Computed values

r2SCAN + T-matrix and Boltzmann transport predicts that Na replacing B (Na(B)) in zinc-blende boron nitride (charge -2, no free-carrier scattering, 1e20 defects/cm³) (remark: this method missed its lab check on dopants that give free carriers) has a mean phonon-defect scattering rate τ⁻¹ at 3 THz from the mass perturbation VM alone of 0.022 ns⁻¹, a mean phonon-defect scattering rate τ⁻¹ at 4 THz from the mass perturbation VM alone of 0.074 ns⁻¹, a mean phonon-defect scattering rate τ⁻¹ at 6 THz from the mass perturbation VM alone of 0.45 ns⁻¹, a mean phonon-defect scattering rate τ⁻¹ at 8 THz from the mass perturbation VM alone of 1.9 ns⁻¹, a mean phonon-defect scattering rate τ⁻¹ at 12 THz from the mass perturbation VM alone of 23 ns⁻¹ and a mean phonon-defect scattering rate τ⁻¹ at 16 THz from the mass perturbation VM alone of 63 ns⁻¹.
r2SCAN gives an In atom (bonded to 5 O; 3.30 Å from the defect) at interstitial H (charge +1; as a hydroxyl; nearest metals Zn at 2.5 Å, In at 2.7 Å, In at 2.8 Å, In at 3.2 Å and In at 3.2 Å) in amorphous In-Ga-Zn oxide (In:Ga:Zn = 2:1:1) (remark: such values missed their lab check, which had only other elements; a learned potential made the glass) a ¹¹⁵In nuclear quadrupole coupling constant (C_Q) of 212 MHz and a quadrupolar asymmetry of 0.65.